DFT results

Q: What does optB88-vdW//rev-vdW-DF2 give for the reaction CH2NH* → CHNH* + H* on Mo(111) (remark: the same calculation in rev-vdW-DF2 missed its lab check)?
A: The activation barrier from the adsorbed reactant is 0.61 eV and the energy of the transition state relative to the gas-phase reactant is -1.72 eV.

Task: estimate the optB88-vdW//rev-vdW-DF2 result for the SiCl$_{2}$I* → SiCl$_{2}$* + I* step on the Ni-terminated δ-Ni$_{2}$Si(100) slab (axes b < a < c) (remark: the same calculation in rev-vdW-DF2 missed its lab check; a bond is so stretched that an adsorbate may be little more than its pieces).
Answer: activation barrier from the adsorbed reactant 0.29 eV

Task: estimate the r2SCAN+rVV10//rev-vdW-DF2 result for cleavage of hydrogen from surface-bound SiHBr, with SiBr and H both staying adsorbed, on TaSi$_{2}$(10$\bar{1}$2) terminated by silicon (remark: the same calculation in rev-vdW-DF2 missed its lab check; the surface itself rearranges).
Answer: activation barrier from the adsorbed reactant 0.08 eV

Q: What does optB88-vdW//rev-vdW-DF2 give for the reaction Rh(MeCp)(chd)* → Rh(chd)* + (MeCp)* on Rh(111) (chd: 1,3-cyclohexadiene) (remark: the same calculation in rev-vdW-DF2 missed its lab check; the path may rise further; only an estimate, as no saddle converged)?
A: The activation barrier from the adsorbed reactant is 0.34 eV and the energy of the transition state relative to the gas-phase reactant is -1.03 eV.

Task: estimate the optB88-vdW//rev-vdW-DF2 result for cleavage of oxygen from surface-bound WOF, with WF and O both staying adsorbed, on tetragonal WSi$_{2}$(112) terminated by silicon (remark: the same calculation in rev-vdW-DF2 missed its lab check).
Answer: activation barrier from the adsorbed reactant 1.22 eV

Task: estimate the rev-vdW-DF2 result for Al(CH$_{3}$)F$_{2}$* dissociation into AlF$_{2}$* and CH$_{3}$* on the Al/Ni-terminated NiAl(110) surface (remark: this method missed its lab check).
Answer: activation barrier from the adsorbed reactant 0.87 eV and energy of the transition state relative to the gas-phase reactant -0.87 eV

Q: What does r2SCAN+rVV10//rev-vdW-DF2 give for the reaction Mo((CH3)3CN)2N* → Mo((CH3)3CN)N* + (CH3)3CN* on Mo/N-terminated β-Mo2N(001) (remark: the same calculation in rev-vdW-DF2 missed its lab check; the program warned about an electronic state; the saddle has no imaginary mode on a rigid slab)?
A: The activation barrier from the adsorbed reactant is 1.00 eV.

Task: estimate the r2SCAN+rVV10//rev-vdW-DF2 result for the reaction cyclo[CH(SiCl2)CHCHCHCH]* → cyclo[CH(SiCl)CHCHCHCH]* + Cl* on Si-terminated ZrSi2(021) (axes c < a < b) (remark: the same calculation in rev-vdW-DF2 missed its lab check).
Answer: activation barrier from the adsorbed reactant 0.99 eV

Q: What does RPBE//rev-vdW-DF2 give for cleavage of nitrogen from surface-bound HCN, with CH and N both staying adsorbed, on tetragonal MoSi$_{2}$(112) terminated by silicon (remark: the surface itself rearranges)?
A: The activation barrier from the adsorbed reactant is 1.06 eV and the energy of the transition state relative to the gas-phase reactant is 0.17 eV.

Q: What does optB88-vdW//rev-vdW-DF2 give for the decomposition of surface-bound OOH to surface-bound OH and oxygen adatom on Cu(111) (remark: the same calculation in rev-vdW-DF2 missed its lab check)?
A: The activation barrier from the adsorbed reactant is 0.00 eV.

Q: What does RPBE//rev-vdW-DF2 give for the reaction Hf(N(CH$_{3}$)$_{2}$)(NH$_{3}$)* → Hf(NH$_{3}$)* + N(CH$_{3}$)$_{2}$* on Hf/N-terminated HfN(100) (remark: the program warned about an electronic state)?
A: The activation barrier from the adsorbed reactant is 1.19 eV.

Q: What does optB88-vdW//rev-vdW-DF2 give for the decomposition of surface-bound SiHCl to surface-bound SiH and chlorine adatom on Ni(111) (remark: the same calculation in rev-vdW-DF2 missed its lab check)?
A: The activation barrier from the adsorbed reactant is 0.13 eV.